{"compound": "YC₂", "space_group": "C2/m, No. 12", "system": "N dopant on a C site (next to 1 C), 1 in every 16 substituted", "method": "r2SCAN meta-GGA", "mean density of states in a window of roughly ±0.4 eV centred on EF [states/eV per atom]": 0.133}
{"compound": "TaHf₂S₅Te", "space_group": "P3m1, No. 156", "system": "Nb dopant on a Hf site (6-fold site), 1 in every 8 substituted", "method": "SCAN+rVV10", "mean density of states in a window of roughly ±0.4 eV centred on EF [states/eV per atom]": 0.396}
{"compound": "YMg₁₅", "space_group": "P6̄m2, No. 187", "system": "In dopant on a Mg site (site 5 of 5), 1 in every 30 substituted", "method": "HISS", "mean density of states in a window of roughly ±0.4 eV centred on EF [states/eV per atom]": 0.382}
{"compound": "NbTa₄TiC₆", "space_group": "Pmm2, No. 25", "system": "Sn dopant on a Nb site, 1 in every 4 substituted", "method": "GGA-PBEsol", "mean density of states in a window of roughly ±0.4 eV centred on EF [states/eV per atom]": 0.312}